Relaxed structures from a DFT study of interstitial H in amorphous In-Y oxide (In:Y = 5:1)

They can include metastable forms and reference structures, such as a clean host or a free molecule. Learned potentials proposed many of the starting structures, and made any amorphous part.

A periodic cell (HIn50O90Y10, charge -1), relaxed in r2SCAN:
151
Lattice="12.629 0 0 0 12.629 0 0 0 12.629" pbc="T T T"
O 2.987 7.399 0.129
O 9.357 3.84 0.531
O 1.071 12.447 0.488
O 12.38 8.163 0.64
O 5.632 8.587 0.648
In 0.199 10.301 0.621
O 11.857 5.051 0.668
In 6.792 6.911 0.666
In 1.068 4.031 0.767
O 9.95 7.045 0.889
O 10.901 1.311 1.043
O 7.245 12.076 0.975
O 3.109 3.639 1.069
Y 3.172 11.968 1.208
In 3.536 5.743 1.315
In 9.157 0.244 1.36
In 3.776 8.892 1.443
O 2.054 9.991 1.524
In 6.818 10.089 1.489
In 7.607 3.574 1.586
O 5.636 2.884 1.722
In 10.89 3.46 1.9
H 7.799 8.016 1.958
In 12.514 0.498 2.066
In 6.116 0.75 2.109
O 1.483 5.743 2.059
O 7.264 5.569 2.184
In 12.091 6.717 2.198
O 0.335 2.734 2.283
O 4.844 10.724 2.271
O 4.102 0.902 2.421
O 8.015 1.671 2.458
O 12.287 10.854 2.583
In 9.099 6.783 2.79
In 3.89 2.978 2.993
O 10.622 5.3 3.121
O 4.046 5.228 3.271
O 7.726 10.08 3.323
O 3.139 8.185 3.378
O 9.84 12.111 3.418
O 10.642 8.106 3.5
O 2.52 11.717 3.512
Y 1.455 9.722 3.769
O 10.771 2.688 3.905
In 10.688 10.167 3.862
O 7.964 3.858 4.038
In 2.223 6.223 4.038
O 0.515 7.494 3.987
O 0.067 0.624 4.104
O 6.351 0.1 4.153
Y 6.264 5.356 4.304
In 4.562 11.447 4.343
In 0.358 2.978 4.407
O 2.499 2.357 4.484
O 5.74 7.438 4.452
O 5.326 3.208 4.556
In 7.274 2.034 4.729
O 8.308 6.689 4.705
In 7.39 8.673 4.846
In 8.049 11.642 4.839
In 9.826 4.263 4.905
In 1.933 0.382 4.99
O 0.966 4.828 5.029
In 10.818 0.828 5.052
In 4.167 8.406 5.329
O 12.337 9.736 5.307
O 9.229 10.007 5.414
O 5.704 10.038 5.517
In 11.741 7.453 5.564
O 2.905 10.109 5.591
O 8.814 0.865 5.691
O 3.863 0.203 5.983
O 2.975 6.676 6.024
In 4.16 2.428 6.116
O 12.107 2.212 6.196
O 10.704 5.603 6.219
O 6.189 1.796 6.562
O 6.795 5.475 6.669
O 8.953 3.57 6.77
In 8.754 6.531 6.795
O 10.87 11.976 6.795
O 1.196 12.43 6.932
O 7.63 8.364 7.001
Y 1.487 5.006 7.102
O 10.363 8.063 7.082
In 12.6 10.678 7.12
O 2.417 2.87 7.247
O 7.553 11.401 7.167
In 3.044 11.418 7.436
O 0.404 7.111 7.475
O 4.543 8.183 7.568
Y 9.32 9.952 7.644
In 7.058 3.445 7.654
O 4.936 3.922 7.688
In 5.049 6.081 7.718
In 6.124 9.658 7.721
In 6.187 0.213 7.94
In 9.516 0.496 7.914
In 2.36 7.851 7.983
Y 0.355 1.703 8.096
O 1.797 9.887 8.199
Y 10.34 4.063 8.389
O 12.604 4.08 8.376
O 4.866 11.191 8.455
O 7.816 1.337 8.623
O 3.048 5.819 8.65
O 11.54 9.768 8.681
O 10.775 1.886 8.835
O 9.327 6.155 8.838
In 11.351 7.566 8.921
In 3.608 2.999 9.075
O 4.865 1.342 9.204
O 7.519 9.47 9.427
O 9.581 11.494 9.464
O 7.812 3.721 9.603
O 5.923 6.476 9.68
O 2.481 12.168 9.722
O 1.72 2.501 9.813
In 7.976 7.491 9.917
O 2.454 8.033 10.173
O 12.345 0.284 10.332
In 0.401 4.27 10.428
In 2.343 10.142 10.381
In 11.486 11.005 10.382
O 12.161 6.411 10.503
In 4.471 12.334 10.543
In 7.537 1.672 10.647
O 10.862 3.907 10.605
O 9.962 8.11 10.586
O 6.551 12.379 10.587
O 4.418 4.043 10.695
Y 3.759 6.282 10.806
In 6.528 4.752 10.85
In 8.083 11.058 10.897
O 0.495 9.793 11.208
In 1.54 0.942 11.262
Y 10.928 1.793 11.267
O 1.803 5.307 11.611
O 7.913 6.214 11.643
O 9.049 0.683 11.718
In 0.977 7.406 11.732
Y 10.184 5.577 11.849
O 3.721 10.802 11.86
O 0.311 2.627 11.987
O 6.69 2.954 12.031
O 3.604 1.027 12.075
In 4.596 2.838 12.449
O 8.159 9.684 12.446
O 10.855 10.775 12.428
In 10.086 8.834 12.549
O 5.205 5.678 12.575

A periodic cell (HIn50O90Y10, charge -1), relaxed in HSE06:
151
Lattice="12.629 0 0 0 12.629 0 0 0 12.629" pbc="T T T"
O 3.005 7.374 0.142
O 1.079 12.449 0.496
O 9.353 3.867 0.587
In 0.201 10.264 0.627
O 11.86 5.033 0.689
In 6.786 6.892 0.665
O 12.455 8.133 0.659
O 5.637 8.561 0.734
In 1.068 4.024 0.774
O 9.985 7.074 0.877
O 7.261 12.091 1.03
O 10.915 1.323 1.068
O 3.108 3.638 1.068
Y 3.175 11.961 1.194
In 9.146 0.303 1.346
In 3.538 5.728 1.321
In 3.766 8.878 1.459
O 2.069 9.999 1.524
In 6.805 10.108 1.488
In 7.591 3.584 1.592
O 5.634 2.886 1.713
In 10.897 3.465 1.929
H 7.844 8.013 1.918
In 12.521 0.489 2.062
In 6.116 0.76 2.126
O 1.486 5.725 2.071
O 7.261 5.57 2.193
In 12.108 6.719 2.204
O 0.333 2.739 2.292
O 4.839 10.734 2.264
O 4.105 0.91 2.381
O 8.004 1.699 2.47
O 12.303 10.842 2.58
In 9.116 6.805 2.784
In 3.895 2.973 2.99
O 10.616 5.316 3.119
O 4.039 5.222 3.269
O 7.693 10.068 3.326
O 3.127 8.183 3.384
O 9.851 12.112 3.405
O 10.651 8.121 3.5
O 2.541 11.712 3.524
Y 1.465 9.726 3.772
O 10.785 2.711 3.93
In 10.717 10.173 3.859
In 2.216 6.218 4.042
O 0.51 7.485 3.998
O 0.068 0.613 4.093
O 7.957 3.862 4.082
O 6.361 0.1 4.159
Y 6.266 5.358 4.309
In 4.567 11.443 4.335
In 0.379 2.976 4.405
O 2.507 2.34 4.475
O 5.715 7.419 4.483
O 5.319 3.199 4.554
In 7.28 2.032 4.741
O 8.294 6.713 4.684
In 7.352 8.674 4.826
In 8.085 11.653 4.787
In 9.821 4.274 4.91
In 1.934 0.376 4.986
O 0.99 4.811 5.042
In 10.829 0.837 5.054
In 4.143 8.394 5.336
O 12.353 9.749 5.316
O 9.253 10.042 5.391
O 5.667 10.023 5.499
In 11.747 7.469 5.571
O 2.893 10.097 5.596
O 8.825 0.861 5.677
O 3.865 0.203 5.974
O 2.94 6.691 6.024
In 4.165 2.429 6.113
O 12.149 2.191 6.178
O 10.684 5.636 6.189
O 6.203 1.821 6.57
O 6.796 5.488 6.676
O 8.973 3.575 6.792
In 8.755 6.562 6.769
O 10.876 11.996 6.813
O 7.642 8.394 6.95
O 1.211 12.422 6.929
Y 1.497 5.023 7.106
O 10.374 8.079 7.088
In 12.607 10.688 7.126
O 2.439 2.889 7.247
O 7.534 11.381 7.163
In 3.052 11.402 7.417
O 0.404 7.118 7.49
In 7.066 3.473 7.646
O 4.549 8.168 7.561
Y 9.321 9.965 7.599
O 4.942 3.927 7.697
In 5.056 6.078 7.738
In 6.114 9.657 7.68
In 6.196 0.216 7.911
In 9.54 0.501 7.941
In 2.362 7.852 7.998
Y 0.371 1.722 8.079
O 1.814 9.884 8.205
Y 10.34 4.075 8.406
O 12.607 4.091 8.375
O 4.873 11.199 8.426
O 7.826 1.291 8.644
O 3.056 5.84 8.647
O 11.545 9.794 8.68
O 10.801 1.897 8.831
O 9.303 6.156 8.801
In 11.348 7.593 8.927
In 3.62 2.978 9.074
O 4.869 1.322 9.184
O 7.454 9.4 9.398
O 9.551 11.47 9.482
O 7.775 3.7 9.599
O 5.921 6.451 9.692
O 2.477 12.161 9.731
O 1.722 2.487 9.796
In 7.972 7.443 9.901
O 2.456 8.032 10.191
O 12.325 0.265 10.368
In 0.395 4.267 10.423
In 2.337 10.144 10.388
In 11.468 10.994 10.399
O 12.138 6.435 10.505
O 9.92 8.156 10.544
In 4.464 12.337 10.528
O 10.86 3.918 10.613
O 6.543 12.368 10.646
In 7.537 1.654 10.656
O 4.399 4.031 10.698
Y 3.748 6.266 10.813
In 7.99 10.95 10.795
In 6.514 4.734 10.856
O 0.498 9.804 11.212
In 1.535 0.932 11.251
Y 10.949 1.802 11.271
O 1.782 5.309 11.597
O 7.915 6.199 11.647
In 0.982 7.392 11.725
O 9.07 0.811 11.764
O 3.729 10.808 11.84
Y 10.189 5.548 11.904
O 0.332 2.638 11.975
O 6.666 2.942 12.018
O 3.597 1.03 12.052
In 4.584 2.826 12.449
O 8.108 9.696 12.419
O 10.864 10.719 12.432
In 10.016 8.837 12.515
O 5.204 5.671 12.57

A periodic cell (HIn50O90Y10, charge -1), relaxed in r2SCAN:
151
Lattice="12.629 0 0 0 12.629 0 0 0 12.629" pbc="T T T"
O 3.026 7.422 0.19
O 9.342 3.867 0.487
O 1.146 12.435 0.52
O 11.815 5.091 0.643
In 6.376 7.028 0.665
O 12.375 8.152 0.658
In 0.208 10.272 0.674
In 1.014 4.034 0.773
O 9.816 7.118 0.868
O 10.945 1.308 1.032
O 3.052 3.527 1.086
O 7.453 11.816 1.225
Y 3.24 11.884 1.174
In 3.433 5.659 1.288
In 9.265 0.192 1.388
In 6.856 9.836 1.412
In 7.577 3.686 1.539
O 2.121 9.947 1.536
In 3.857 8.776 1.566
O 5.642 2.818 1.68
In 10.842 3.499 1.896
In 12.588 0.553 2.05
In 6.267 0.712 2.005
O 1.446 5.717 2.095
O 7.235 5.759 2.145
In 12.083 6.718 2.23
O 4.96 10.558 2.199
O 8.084 1.704 2.312
O 0.304 2.753 2.3
O 4.288 0.696 2.521
O 12.296 10.864 2.599
In 9.045 6.937 2.784
O 8.035 8.913 2.833
In 3.923 2.885 2.955
O 10.569 5.347 3.06
O 4.043 5.182 3.238
O 10.739 8.065 3.537
O 3.141 8.17 3.457
O 2.572 11.672 3.529
O 9.799 12.066 3.49
Y 1.449 9.695 3.804
O 10.759 2.746 3.931
O 7.938 3.869 3.878
In 10.69 10.129 3.862
O 0.58 7.472 4.04
O 6.508 0.079 4.106
O 0.076 0.627 4.098
In 2.272 6.185 4.069
In 4.63 11.578 4.241
Y 6.245 5.364 4.266
O 2.519 2.298 4.443
In 0.347 2.984 4.425
O 5.341 3.176 4.513
O 5.713 7.41 4.559
In 7.308 2.078 4.678
O 8.363 6.573 4.75
In 9.758 4.402 4.832
In 7.395 8.598 4.851
In 1.929 0.341 5.005
In 8.107 11.745 5.029
In 10.836 0.866 5.061
O 1.031 4.792 5.055
O 12.308 9.745 5.313
O 9.068 9.958 5.279
In 4.153 8.454 5.362
O 5.729 10.09 5.357
In 11.751 7.418 5.573
O 8.853 0.973 5.737
O 2.806 10.058 5.671
O 3.898 0.192 5.976
In 4.146 2.442 6.08
O 3.093 6.595 6.054
O 12.132 2.179 6.222
O 10.782 5.577 6.198
O 6.232 1.84 6.525
O 6.753 5.489 6.624
O 8.907 3.651 6.691
O 10.777 11.883 6.753
In 8.739 6.515 6.896
O 1.184 12.402 6.943
O 10.326 8.086 7.037
O 7.599 8.374 7.002
Y 1.513 5.02 7.128
In 12.564 10.641 7.149
O 7.535 11.414 7.109
O 2.401 2.821 7.244
In 3.033 11.38 7.426
O 0.405 7.109 7.47
In 7.018 3.537 7.592
O 4.869 3.924 7.59
In 4.966 6.11 7.598
O 4.498 8.271 7.576
In 6.109 9.691 7.683
Y 9.286 9.926 7.674
In 6.147 0.253 7.844
In 9.559 0.486 7.954
In 2.314 7.878 8.04
Y 0.422 1.71 8.132
Y 10.404 4.043 8.289
O 1.763 9.914 8.273
O 0.033 4.067 8.4
O 4.877 11.243 8.43
O 7.805 1.117 8.725
O 3.037 5.878 8.674
O 11.508 9.726 8.721
O 10.814 1.863 8.836
O 9.566 6.03 8.794
In 11.231 7.49 8.926
In 3.623 3.012 9.058
O 4.919 1.368 9.204
O 7.502 9.707 9.351
O 7.814 3.633 9.524
O 5.968 6.361 9.498
O 9.63 11.492 9.474
O 2.495 12.187 9.779
O 1.76 2.522 9.854
O 2.401 8.052 10.229
O 12.362 0.305 10.374
In 7.52 7.912 10.387
In 2.344 10.157 10.427
In 11.512 11.021 10.403
In 0.388 4.321 10.458
O 12.14 6.452 10.545
In 4.481 12.377 10.544
O 10.857 3.929 10.584
O 4.461 4.079 10.621
O 9.777 8.038 10.577
In 7.497 1.709 10.669
In 6.588 4.775 10.744
Y 3.899 6.426 10.776
In 8.115 11.252 10.918
O 6.477 12.481 11.018
O 5.474 8.169 11.245
In 1.561 0.973 11.303
Y 10.916 1.829 11.258
O 0.491 9.877 11.265
H 5.144 9.055 11.475
O 9.04 0.643 11.715
O 1.82 5.324 11.671
O 7.741 6.27 11.734
Y 10.093 5.636 11.782
In 0.99 7.372 11.773
O 3.842 10.731 11.834
O 0.291 2.631 11.992
O 6.718 3.057 12.021
O 3.634 1.04 12.119
O 7.988 9.555 12.199
In 4.6 2.932 12.397
In 10.031 8.85 12.486
O 10.79 10.775 12.46
O 5.089 5.514 12.614

A periodic cell (HIn50O90Y10, charge -1), relaxed in HSE06:
151
Lattice="12.629 0 0 0 12.629 0 0 0 12.629" pbc="T T T"
O 3.042 7.399 0.21
O 9.351 3.887 0.511
O 1.162 12.453 0.543
O 11.821 5.092 0.655
In 6.387 7.005 0.669
O 12.455 8.109 0.69
In 0.197 10.224 0.695
In 1.016 4.031 0.771
O 9.803 7.162 0.841
O 10.952 1.302 1.026
O 3.054 3.528 1.103
Y 3.241 11.876 1.176
In 9.256 0.221 1.339
In 3.441 5.649 1.303
O 7.483 11.804 1.335
In 6.848 9.835 1.383
In 7.575 3.686 1.534
O 2.123 9.96 1.547
In 3.835 8.776 1.565
O 5.64 2.806 1.687
In 10.849 3.511 1.906
In 12.581 0.55 2.041
In 6.298 0.724 2.035
O 1.458 5.689 2.114
O 7.25 5.74 2.142
In 12.113 6.714 2.249
O 4.96 10.531 2.171
O 8.102 1.726 2.26
O 0.29 2.761 2.294
O 4.326 0.659 2.541
O 12.305 10.852 2.603
In 9.064 6.962 2.772
O 8.006 8.888 2.804
In 3.943 2.883 2.967
O 10.565 5.367 3.045
O 4.057 5.171 3.237
O 3.134 8.15 3.446
O 10.755 8.083 3.527
O 9.847 12.096 3.526
O 2.608 11.632 3.577
Y 1.455 9.678 3.817
O 10.776 2.778 3.943
O 7.93 3.853 3.903
In 10.714 10.141 3.872
O 6.553 0.119 4.141
O 0.095 0.635 4.078
In 2.282 6.165 4.077
O 0.587 7.45 4.058
In 4.671 11.612 4.208
Y 6.252 5.378 4.256
O 2.535 2.284 4.433
In 0.367 2.985 4.413
O 5.341 3.167 4.542
O 5.717 7.416 4.531
In 7.311 2.096 4.748
O 8.362 6.578 4.73
In 9.751 4.425 4.817
In 7.381 8.614 4.815
In 1.938 0.338 4.995
In 8.17 11.784 5.022
In 10.856 0.885 5.053
O 1.067 4.767 5.072
O 9.06 9.966 5.241
In 4.147 8.433 5.343
O 12.31 9.747 5.324
O 5.674 10.083 5.322
In 11.764 7.429 5.583
O 2.736 9.957 5.713
O 8.885 1.001 5.771
O 3.907 0.187 5.96
O 3.14 6.548 6.036
In 4.146 2.441 6.093
O 12.172 2.161 6.202
O 10.785 5.596 6.164
O 6.254 1.872 6.589
O 6.719 5.533 6.61
O 8.889 3.704 6.697
O 10.775 11.877 6.763
In 8.742 6.539 6.861
O 1.207 12.384 6.934
O 10.333 8.097 7.036
O 7.602 8.394 6.955
Y 1.541 5.041 7.133
O 7.512 11.401 7.057
In 12.569 10.641 7.156
O 2.418 2.815 7.256
In 3.049 11.327 7.366
O 0.432 7.115 7.457
In 6.988 3.63 7.573
O 4.841 3.94 7.6
In 4.931 6.127 7.59
O 4.492 8.281 7.555
In 6.099 9.7 7.63
Y 9.279 9.93 7.642
In 6.157 0.248 7.848
In 9.59 0.479 7.982
Y 0.453 1.729 8.111
In 2.306 7.91 8.068
Y 10.428 4.061 8.262
O 1.779 9.937 8.312
O 0.052 4.077 8.393
O 4.871 11.252 8.392
O 3.03 5.928 8.678
O 9.564 6.021 8.735
O 11.53 9.721 8.724
O 10.832 1.879 8.812
O 7.827 0.881 8.861
In 11.198 7.498 8.932
In 3.637 2.981 9.076
O 4.942 1.355 9.229
O 7.47 9.698 9.307
O 7.714 3.555 9.507
O 5.959 6.343 9.488
O 9.651 11.441 9.474
O 1.763 2.509 9.849
O 2.485 12.201 9.849
O 2.391 8.062 10.259
O 12.332 0.298 10.407
In 7.465 7.91 10.365
In 11.52 11.006 10.419
In 0.37 4.319 10.451
O 12.115 6.471 10.54
O 9.713 8.036 10.54
In 2.339 10.171 10.455
O 10.841 3.942 10.568
O 4.446 4.071 10.633
In 4.466 12.391 10.575
In 7.451 1.695 10.699
In 6.571 4.766 10.739
Y 3.892 6.43 10.786
In 8.057 11.269 10.804
O 6.44 12.476 11.135
Y 10.914 1.837 11.247
O 5.441 8.174 11.195
In 1.545 0.972 11.311
O 0.496 9.891 11.288
H 5.124 9.051 11.456
O 9.037 0.669 11.711
O 1.79 5.32 11.659
O 7.726 6.265 11.71
Y 10.102 5.632 11.821
In 0.985 7.353 11.768
O 3.837 10.734 11.847
O 0.286 2.65 11.976
O 6.708 3.074 12.034
O 3.628 1.06 12.135
O 7.938 9.619 12.148
In 4.593 2.936 12.411
In 9.926 8.873 12.431
O 10.805 10.721 12.463
O 5.082 5.516 12.617

A periodic cell (In50O90Y10), relaxed in r2SCAN:
150
Lattice="12.629 0 0 0 12.629 0 0 0 12.629" pbc="T T T"
O 3.009 7.36 0.139
In 10.071 8.82 0.158
In 6.93 6.804 0.522
O 12.29 8.083 0.536
O 1.129 12.45 0.482
O 9.349 3.88 0.567
In 0.192 10.267 0.648
O 11.83 5.139 0.688
O 9.181 7.032 0.745
O 5.676 8.403 0.667
In 1.076 4.085 0.763
O 10.933 1.344 1.059
O 3.117 3.618 1.075
O 7.348 11.955 1.135
Y 3.208 11.929 1.196
In 3.613 5.713 1.324
In 9.221 0.233 1.362
In 3.807 8.834 1.441
In 6.819 9.975 1.432
O 2.068 9.94 1.52
O 5.669 2.875 1.701
In 7.623 3.646 1.65
In 10.89 3.532 1.916
In 12.591 0.561 2.03
In 6.194 0.744 2.077
O 1.512 5.784 2.066
O 7.196 5.685 2.24
In 12.145 6.748 2.213
O 0.34 2.806 2.285
O 4.887 10.63 2.256
O 8.056 1.681 2.435
O 4.2 0.819 2.47
O 10.63 8.455 2.602
O 12.366 10.938 2.594
In 9.062 6.995 2.814
O 7.735 8.769 2.836
In 3.913 2.934 2.97
O 10.607 5.47 3.116
O 4.041 5.204 3.3
O 3.136 8.18 3.407
O 9.775 12.069 3.443
O 2.527 11.73 3.493
Y 1.465 9.753 3.771
In 10.736 10.169 3.788
O 10.791 2.791 3.922
O 7.979 3.855 3.969
In 2.221 6.24 4.043
O 0.408 7.503 4.023
O 6.452 0.013 4.127
O 0.071 0.672 4.076
Y 6.257 5.315 4.304
In 4.572 11.483 4.304
In 0.371 3.011 4.419
O 2.515 2.353 4.466
O 5.367 3.159 4.519
In 7.324 2.026 4.678
O 8.406 6.616 4.743
In 9.802 4.396 4.865
O 5.66 7.266 4.857
In 7.31 8.571 4.866
In 1.923 0.383 4.994
In 10.834 0.881 5.028
In 8.097 11.695 5.006
O 0.972 4.861 5.066
O 9.097 9.903 5.186
O 12.309 9.706 5.297
In 4.105 8.445 5.379
O 5.755 10.035 5.397
O 2.91 10.169 5.589
O 8.863 0.918 5.717
In 11.942 7.328 5.795
O 3.869 0.207 5.973
O 2.814 6.785 6.048
In 4.188 2.412 6.088
O 12.146 2.17 6.197
O 10.774 5.571 6.282
O 6.235 1.76 6.516
O 8.998 3.584 6.716
O 6.879 5.437 6.72
O 10.783 11.852 6.738
In 8.8 6.53 6.83
O 1.177 12.405 6.926
O 7.67 8.362 7.005
Y 1.552 4.972 7.142
O 10.41 8.075 7.063
In 12.593 10.646 7.127
O 7.583 11.363 7.136
O 2.433 2.829 7.234
In 3.044 11.432 7.461
In 7.097 3.417 7.59
O 4.945 3.904 7.62
O 0.412 7.066 7.618
O 4.55 8.201 7.58
Y 9.357 9.942 7.592
In 5.113 6.097 7.684
In 6.153 9.623 7.731
In 6.2 0.196 7.904
In 9.589 0.471 7.947
In 2.381 7.84 8.029
Y 0.397 1.697 8.11
O 1.798 9.876 8.197
O 0.009 4.046 8.377
Y 10.362 4.047 8.373
O 4.912 11.18 8.412
O 7.847 1.233 8.624
O 3.104 5.818 8.63
O 11.541 9.748 8.715
O 10.823 1.87 8.836
O 9.412 6.189 8.853
In 3.64 2.96 9.04
In 11.316 7.57 9.013
O 4.916 1.321 9.196
O 7.59 9.46 9.398
O 7.868 3.647 9.516
O 9.614 11.463 9.459
O 5.913 6.473 9.647
O 2.531 12.153 9.697
O 1.756 2.482 9.82
In 8.023 7.496 9.943
O 2.476 8.027 10.198
O 12.364 0.269 10.37
In 0.404 4.258 10.428
In 2.354 10.139 10.393
In 11.492 10.982 10.437
O 12.189 6.361 10.507
In 7.559 1.62 10.636
O 10.841 3.907 10.613
O 4.416 4.021 10.642
In 4.502 12.329 10.554
In 6.519 4.658 10.705
O 6.566 12.338 10.682
Y 3.806 6.265 10.805
O 9.999 8.028 10.752
In 8.127 11.03 10.894
O 0.516 9.809 11.235
In 1.565 0.949 11.277
Y 10.944 1.797 11.287
O 7.9 6.032 11.446
O 1.824 5.284 11.613
O 9.077 0.647 11.733
In 1.003 7.368 11.717
Y 10.184 5.625 11.817
O 3.752 10.781 11.863
O 0.321 2.653 11.998
O 6.689 2.917 11.967
O 3.637 1.02 12.088
In 4.619 2.861 12.426
O 8.138 9.634 12.402
O 10.851 10.765 12.489
O 5.229 5.585 12.551
